DFT results

## LaYScGaC in Pmm2, 2 + 2 superlattice
PBEsol results
average distance from La to its 2 nearest neighbors: 2.554 Å